Formula  Symmetry  Case  Method  Remark  Electron affinity [eV]
HfTiSnS6  R3  sheet, 2 layers  r²SCAN+D3(BJ)  doubtful: the cells may differ in a second way, such as a distortion that only some of them made, so their differences needn't come from the stated change  5.93
Sr$_{2}$Bi$_{2}$O$_{2}$S$_{3}$(010) surface  C2/m  4.0 Å film  HSE06 hybrid DFT  -  2.26
Pb$_{2}$CdSn$_{2}$S$_{5}$(11$\bar{2}$0) surface  R$\bar{3}$m  8.1 Å film  r2SCAN meta-GGA  -  3.30
ordered In$_{0.5}$Al$_{0.5}$S(110) surface  C2/m  15.2 Å film  DFT-LDA  -  4.69
MgGaNO(100) surface  Pca2$_{1}$  11.2 Å film  r2SCAN meta-GGA  -  3.05
CaPb2Br6  -  sheet  HISS  -  3.67
Rb$_{2}$CdSbH(010) surface  P2$_{1}$/m  9.4 Å film  HSE06 hybrid DFT  -  1.58
Ba$_{2}$ZnNAs(010) surface  P2$_{1}$/m  4.1 Å film  BEEF-vdW  -  2.11